formula  space group  functional  remark  log moment slope with log volume  hydrostatic bulk modulus [GPa]
Ti3Fe2Ru  P4/mmm  r2SCAN  -  9.28  164
Cr6CN3  P1  r2SCAN  -  1.41  157
Ni2Pt3Zn4  C2/m  r2SCAN  -  7.47  185
YFeAl  Amm2  r2SCAN  -  0.93  82.9
Sr6CrRu2O12  C2/m  r2SCAN+U  -  0.67  129
DyFeC2  Amm2  r2SCAN  4f moments left out  1.70  145
GdV2O4  C2  r2SCAN+U  -  0.10  166
Y2CuN  Cmcm  r2SCAN  -  5.22  97.6
Gd3Ag2Al7  R-3m  r2SCAN  -  0.08  89.0
KTiCl3  P1  r2SCAN+U+rVV10  -  0.11  16.5
Hf5NbFe4  P4/mmm  r2SCAN  -  4.09  143
Sc4CoZn  F-43m  r2SCAN  -  10.5  75.6